| Crystal | Symmetry | System | Functional | Remark | Result |
|---|---|---|---|---|---|
| Cu | Fm-3m, no. 225 | free-standing (111) slab, 0.62 nm thick,, 3-atomic-layer slab, ordered O adsorption on the top side at a coverage of 9 × 10¹⁴ atoms/cm², conduction along [10-1] at 300 K | r2SCAN meta-GGA | not checked against measurements; magnetic here, unlike the bulk, perhaps spuriously; functionals differ widely on its moments | Sharvin conductance per unit width with EF shifted by -0.2 eV 5.14 G₀/nm; Sharvin conductance per unit width with EF shifted by -0.1 eV 5.24 G₀/nm; Sharvin conductance per unit width with EF shifted by +0.1 eV 4.93 G₀/nm; Sharvin conductance per unit width with EF shifted by +0.2 eV 5.17 G₀/nm |
| Rh(211) slab with adsorbed Al(acac)(CH3) | - | acac: acetylacetonate | rev-vdW-DF2 | - | largest C-O bond length inside the adsorbate 1.36 angstrom |
| hydroxylated m-ZrO2(-111) surface (4.5 bridging OH/nm²) | - | reaction [C4H10O3P]H* + MoO2Cl2 → [C4H10O3P]MoO2Cl* + HCl at a full inhibitor layer of butylphosphonic acid (bound by BuPO3H2 + OH* → PC4H10O3* + H2O; 4.5 per nm²), 1.33 nm² supercell | optB88-vdW//r²SCAN+rVV10 | not checked against measurements; an unconfirmed saddle; the reference layer relaxed to a lower form | saddle-point energy relative to the isolated reactants 0.24 eV; activation energy from the adsorbed state 0.89 eV |
| a-C:H with 36 at.% H (modeled as C96H54) | - | one NH3 molecule, at the bottleneck of one cell, 21-membered C ring, centered 1.25 Å from the nearest atom of the unperturbed glass, shortest contact H–H 1.65 Å | PBE0-D3(BJ) on r²SCAN+rVV10 geometries | not checked against measurements; the glass is a bond-switching model; for the intact gas, which may also react with the glass | ETS − E_gas for permeation (TS: highest point of the easiest path through the glass, gas: free-gas reference state) 1.27 eV; diffusion barrier (highest point on the lowest-barrier path through the glass, relative to the lowest-energy site) 1.78 eV |